zinc-blende GaAs (F-43m), complex of a Se substitutional on As and the H interstitial, charge +1, spin 1/2, about C3v symmetry | PBEsol on HSE06 geometries (remark: this charge is never the stable one) | total spin population on the As atoms 0.24 electrons | total spin population on the Ga atoms 0.25 electrons | total spin population on the H atoms 0.20 electrons | total spin population on the Se atoms 0.31 electrons